Simulation summary

At the r2SCAN level, Cr7Ti6 [R-3m, No. 166] shows a magnetic moment of 0.02 μB/atom.
At the r2SCAN level, NiRh4Zn2Sn [P4/mmm] shows a magnetic moment of 0.29 μB/atom.
According to r2SCAN+rVV10, Cl8CsCu2Pd [C2/m, No. 12] has a magnetic moment of 0.00 μB/atom.
According to r2SCAN, BaCa6 [C2/m, No. 12] has a magnetic moment of 0.00 μB/atom.
According to r2SCAN, MgSc6Te2 [P-62m, No. 189] has a magnetic moment of 0.17 μB/atom.
According to r2SCAN, Ga3PdV12 [Pmmm, No. 47] has a magnetic moment of 0.00 μB/atom.
At the r2SCAN level, CsIrHF6 [P1] shows a magnetic moment of 0.11 μB/atom.
According to r2SCAN, Hf2Sb3Zr3 [P6_3/mcm, No. 193] has a magnetic moment of 0.16 μB/atom.
According to r2SCAN, Ba2V2OSe2F2 [I4/mmm] has a magnetic moment of 0.00 μB/atom.
At the r2SCAN level, FeGaSc2 [P4/mmm, No. 123] shows a magnetic moment of 0.00 μB/atom.
At the r2SCAN level, PuAl3 [Pm-3m] shows a magnetic moment of 0.00 μB/atom.
According to r2SCAN+U, CeF6Rb3 [Fm-3m, No. 225] has a magnetic moment of 0.10 μB/atom.
At the r2SCAN level, Ir13Ni3 [Amm2, No. 38] shows a magnetic moment of 0.00 μB/atom.
According to r2SCAN, Ti2V3Co [R-3m] has a magnetic moment of 0.00 μB/atom.
At the r2SCAN level, Ti2CoGa2 [I41/amd] shows a magnetic moment of 0.13 μB/atom.
At the r2SCAN+U level, Fe2O14P4Ra [P-1, No. 2] shows a magnetic moment of 0.00 μB/atom.
At the r2SCAN+rVV10 level, K4NpS5 [I4/m, No. 87] shows a magnetic moment of 0.00 μB/atom.
According to r2SCAN+rVV10, Mn2SCl2 [P-3m1] has a magnetic moment of 0.00 μB/atom.
At the r2SCAN level, GaV3 [P4/mmm, No. 123] shows a magnetic moment of 0.00 μB/atom.
At the r2SCAN+U level, AlO6VY2 [P2_1/c, No. 14] shows a magnetic moment of 0.00 μB/atom.
According to r2SCAN+rVV10, F13Nb2 [P-1, No. 2] has a magnetic moment of 0.07 μB/atom.
According to r2SCAN, Cs2NaPbF6 [Fm-3m] has a magnetic moment of 0.00 μB/atom.
At the r2SCAN level, Fe3Mo [Pm-3n, No. 223] shows a magnetic moment of 1.47 μB/atom.
According to r2SCAN, Y3C2Sb [P63/mmc] has a magnetic moment of 0.07 μB/atom.
According to r2SCAN+rVV10, Ba2CuTeS5 [Cmc21] has a magnetic moment of 0.00 μB/atom.
According to r2SCAN+U+rVV10, Cl2IMnTl [P2_1/m, No. 11] has a magnetic moment of 0.00 μB/atom.
At the r2SCAN+U+rVV10 level, NiHfCl6 [P-31c] shows a magnetic moment of 0.00 μB/atom.
According to r2SCAN, N8NpSr3Th3 [R-3m, No. 166] has a magnetic moment of 0.00 μB/atom.
According to r2SCAN+U, F8In2TlW [C2/m, No. 12] has a magnetic moment of 0.00 μB/atom.
At the r2SCAN level, Mn3Ni [P4/mmm, No. 123] shows a magnetic moment of 1.20 μB/atom.
At the r2SCAN+U level, ZnFeO(PO4) [Cc] shows a magnetic moment of 0.00 μB/atom.
At the r2SCAN level, IrPd2V [Ama2, No. 40] shows a magnetic moment of 0.00 μB/atom.